Computed values

* an O vacancy with added NH near the interface of amorphous Al2O3 on amorphous InGa3Zn2O8, 0.3 Å into the amorphous InGa3Zn2O8 from interface 1: DFT-r2SCAN (remark: one site in one model; shallow levels aren't counted; the passivant doesn't stay bonded at the defect) equilibrium trap charge state with E_F at E_v of a-InGa3Zn2O8 1 e, stable charge state at the CBM of amorphous InGa3Zn2O8 0.00 e
* oxygen vacancy with incorporated hydrogen near the interface between amorphous HfO2 and the amorphous InGa3Zn2O8 beneath it, a-InGa3Zn2O8 side of interface 1, d = 0.7 Å: HISS (remark: one site in one model; shallow levels aren't counted; the passivant doesn't stay bonded at the defect; its depth differs with its charge) equilibrium trap charge state with E_F at E_v of a-InGa3Zn2O8 3 e, stable charge state at the CBM of amorphous InGa3Zn2O8 1 e